crystal	space group	case	functional	remark	result
HfGe2	Cmcm	-4.5% biaxial strain in the (010) plane	HSE06 hybrid DFT	without LO-TO splitting	highest zone-center phonon 284 cm⁻¹
1T-tin diselenide	No. 164	+3% biaxial strain in the (0001) plane	rev-vdW-DF2	without LO-TO splitting	highest zone-center phonon 218 cm⁻¹
PbCoF₆	No. 148	-	DFT (PBEsol)	-	magnetic moment 0.42 μB per atom
Pt₂W	No. 71	+1% biaxial strain in the (001) plane	HSE12	-	volume 15.2 Å³ per atom